DFT results

- Ir(111), with a quarter layer of O in fcc hollows (2×2), B atom (bonded to 3 H, and to 3 Ir of the surface) of intact adsorbed BH3, coverage 0.98 per nm²: r2SCAN ΔSCF on r2SCAN+rVV10 geometries (remark: its lab check passed, but had no case like this; at best metastable, as a reacted form is lower) binding energy Eb of the boron 1s level with respect to the Fermi energy after calibration to one experimental line 189.05 eV
- Ru(0001)-p(2×2)-O (θ = 1/4, hcp sites), B atom (in BH2; bonded to 2 H, and to O and 3 Ru of the surface) of reacted BH3 (split into BH2 (on O and Ru) and H (on Ru)), surface coverage 0.99 nm⁻²: RPBE ΔSCF on r2SCAN+rVV10 geometries (remark: its lab check passed, but had no case like this; other products may be lower) binding energy Eb of the boron 1s level with respect to the Fermi energy after calibration to one experimental line 189.94 eV
- amorphous InGaZnO₄ with 6.9 OH groups/nm², B atom (bonded to 3 F, and to O of the surface) of intact adsorbed BF3, surface coverage 0.86 nm⁻²: HSE06 ΔSCF on r2SCAN+rVV10 geometries (remark: its lab check passed, but had no case like this; one small patch, and a learned potential made the glass; the surface is metastable, as it has a lower form; partly dissociated, with a bond stretched by over 18%; a bond of the surface opens) EB(B 1s) (adsorbate-free surface E_vac = 0, calibrated to one experimental line) 198.74 eV
- bare NiSi(010), in the setting Pnma, whose b is the shortest axis, B atom (in BCl2; bonded to 2 Cl, and to 2 Si of the surface) of reacted BCl3 (split into BCl2 (on Ni and Si) and Cl (on Si)), coverage 0.89 per nm²: PBEsol ΔSCF on r2SCAN+rVV10 geometries (remark: its lab check passed, but had no case like this; the thin slab distorts; the surface is metastable, as it has a lower form; other products may be lower) binding energy Eb of the boron 1s level with respect to the Fermi energy after calibration to one experimental line 189.81 eV
- hydroxylated α-Al2O3(0001), with 15.3 bridging OH per nm², B atom (bonded to 3 Cl, and to O of the surface) of intact adsorbed BCl3, coverage 0.73 per nm²: PBEsol ΔSCF on r2SCAN+rVV10 geometries (remark: its lab check passed, but had no case like this; a bond of the surface opens) EB(B 1s) (adsorbate-free surface E_vac = 0, calibrated to one experimental line) 197.43 eV
- bare (0001) face of beta-Si₃N₄, B atom (bonded to 3 Cl, and to N of the surface) of intact adsorbed BCl3, surface coverage 0.67 nm⁻²: PBEsol ΔSCF on r2SCAN+rVV10 geometries (remark: its lab check passed, but had no case like this; the surface is metastable, as it has a lower form; at best metastable, as a reacted form is lower; less sure, as electrons probably drifted into a level that the hole pulls down) EB(B 1s) (adsorbate-free surface E_vac = 0, calibrated to one experimental line) 199.63 eV
- bare MgO(100) surface, B atom (bonded to 3 Cl, and to O of the surface) of intact adsorbed BCl3, surface coverage 0.71 nm⁻²: PBEsol ΔSCF on r2SCAN+rVV10 geometries (remark: its lab check passed, but had no case like this; a bond of the surface opens) EB(B 1s) (adsorbate-free surface E_vac = 0, calibrated to one experimental line) 197.43 eV
- clean W(110) surface, B atom (in BH2; bonded to 2 H, and to 4 W of the surface) of reacted B2H6 (split into BH3 (on W), BH2 (on W) and H (on W)), surface coverage 0.88 nm⁻²: r2SCAN ΔSCF on r2SCAN+rVV10 geometries (remark: its lab check passed, but had no case like this; other products may be lower) binding energy Eb of the boron 1s level with respect to the Fermi energy after calibration to one experimental line 188.20 eV
- bare Si(100), with buckled dimers (p(2×2)), B atom (in C2H6B; bonded to 2 C, and to Si of the surface) of reacted BMe3 (split into C2H6B (on Si) and CH3 (on Si)), coverage 0.85 per nm²: r2SCAN ΔSCF on r2SCAN+rVV10 geometries (remark: its lab check passed, but had no case like this; other products may be lower; less sure, as electrons probably drifted into a level that the hole pulls down) EB(B 1s) (adsorbate-free surface E_vac = 0, calibrated to one experimental line) 194.29 eV
- bare monoclinic HfO2(001), B atom (in BCl2; bonded to 2 Cl, and to 2 O of the surface) of reacted BCl3 (split into BCl2 (on Hf and O) and Cl (on Hf)), coverage 0.95 per nm²: HSE06 ΔSCF on r2SCAN+rVV10 geometries (remark: its lab check passed, but had no case like this; the surface is metastable, as it has a lower form; other products may be lower) EB(B 1s) (adsorbate-free surface E_vac = 0, calibrated to one experimental line) 198.40 eV
- α-cristobalite SiO₂(101) surface with 4.9 single silanol groups per nm², B atom (bonded to 3 H, and to O of the surface) of intact adsorbed BH3, surface coverage 0.61 nm⁻²: r2SCAN ΔSCF on r2SCAN+rVV10 geometries (remark: its lab check passed, but had no case like this) EB(B 1s) (adsorbate-free surface E_vac = 0, calibrated to one experimental line) 194.90 eV
- bare (001) surface of C54-TiSi₂, B atom (bonded to 3 F, and to Si of the surface) of intact adsorbed BF3, surface coverage 0.64 nm⁻²: PBEsol ΔSCF on r2SCAN+rVV10 geometries (remark: its lab check passed, but had no case like this; the thin slab distorts; the surface is metastable, as it has a lower form) binding energy Eb of the boron 1s level with respect to the Fermi energy after calibration to one experimental line 192.57 eV